Calculated properties

formula	symmetry	system	functional	remark	result
SnInCu	P4_2/mmc	(101) face, film thickness 3.6 Å	HSE06	-	DOS within ~0.2 eV of EF 0.408 states/eV per atom
VOBr2	Immm	sheet, 1 layer	rVV10	-	DOS within ~0.2 eV of EF 0.418 states/eV per atom; spin polarisation in the vicinity of the Fermi level 99.97 %; max. atomic spin moment ms 0.852 μB
GaCoIrSc	F-43m	(110) face, film thickness 6.4 Å	HSE06	doubtful: the cells may be in different spin or electronic states, so their differences needn't come from the stated change	DOS within ~0.2 eV of EF 0.440 states/eV per atom
Co2NiSe4	C2/m	(010) face, film thickness 8.9 Å	r²SCAN	-	DOS within ~0.2 eV of EF 0.602 states/eV per atom